Compound, Symmetry, Functional, Result
hexagonal Pd2SbTe, P-6m2, r2SCAN+rVV10, mass density 9.15 g/cm³; E_compound − E_competing phases 12 meV/atom; cohesion energy 3.95 eV atom⁻¹; DOS at the Fermi level 0.48 per eV per atom
L12 Ir3Ti, -, DFT-r2SCAN, mass density 18.16 g/cm³; cohesion energy 7.30 eV atom⁻¹; DOS at the Fermi level 0.669 per eV per atom
monoclinic Cl3La3O7Si2, P2_1, DFT-r2SCAN, mass density 4.67 g/cm³; E_compound − E_competing phases -9 meV/atom; cohesion energy 6.32 eV atom⁻¹
orthorhombic C7GaSi4V20, Cmm2, DFT-r2SCAN, mass density 6.08 g/cm³; E_compound − E_competing phases 75 meV/atom; cohesion energy 5.79 eV atom⁻¹; DOS at the Fermi level 0.42 per eV per atom
tetragonal Hf4LiN5, I4/m, r2SCAN+rVV10, mass density 11.76 g/cm³; E_compound − E_competing phases -9 meV/atom; cohesion energy 7.16 eV atom⁻¹; DOS at the Fermi level 0.19 per eV per atom
orthorhombic GaPd2, Pnma, DFT-r2SCAN, mass density 10.70 g/cm³; E_compound − E_competing phases -35 meV/atom; cohesion energy 4.32 eV atom⁻¹; DOS at the Fermi level 0.40 per eV per atom
B33 PdZr, -, DFT-r2SCAN, mass density 8.62 g/cm³; E_compound − E_competing phases -20 meV/atom; cohesion energy 5.57 eV atom⁻¹; DOS at the Fermi level 0.51 per eV per atom
orthorhombic MoP2Ru3, Pmc2_1, DFT-r2SCAN, mass density 9.61 g/cm³; E_compound − E_competing phases -33 meV/atom; cohesion energy 5.76 eV atom⁻¹; DOS at the Fermi level 0.34 per eV per atom